Simulation summary

Crystal & Symmetry & Case & Functional & Result \\
\hline
La2SnBi & Cmcm & - & r²SCAN & calculated density 7.21 g/cm^3; energy above the convex hull of competing phases 25 meV/atom; D(EF) 0.53 per eV per atom \\
Mn2FeS3 (manganese iron sulfide) & I4/mmm, no. 139 & - & r²SCAN & calculated density 4.34 g/cm^3; energy above the convex hull of competing phases 93 meV/atom; cohesive energy per atom 4.17 eV/atom \\
Bi2NiSiS6 & P1, no. 1 & - & r2SCAN+rVV10 & calculated density 4.97 g/cm^3; energy above the convex hull of competing phases 56 meV/atom; cohesive energy per atom 3.83 eV/atom \\
TiMoSi2 & Cm & no spin & r²SCAN & calculated density 5.78 g/cm^3; cohesive energy per atom 5.33 eV/atom; D(EF) 0.58 per eV per atom \\
SrMgPF & R-3m, no. 166 & - & r²SCAN & calculated density 3.24 g/cm^3; energy above the convex hull of competing phases 18 meV/atom; cohesive energy per atom 4.24 eV/atom \\
Nb2Cu2B (niobium copper boride) & C2/c, no. 15 & - & r²SCAN & calculated density 8.29 g/cm^3; energy above the convex hull of competing phases 75 meV/atom; cohesive energy per atom 5.66 eV/atom; D(EF) 0.42 per eV per atom \\
GaO (gallium monoxide) & Pnma, no. 62 & - & r2SCAN+rVV10 & calculated density 5.86 g/cm^3; energy above the convex hull of competing phases 66 meV/atom; cohesive energy per atom 4.67 eV/atom \\
SrFe5P3 & Cmcm & - & r²SCAN & calculated density 5.84 g/cm^3; energy above the convex hull of competing phases 61 meV/atom; cohesive energy per atom 4.41 eV/atom; D(EF) 0.50 per eV per atom \\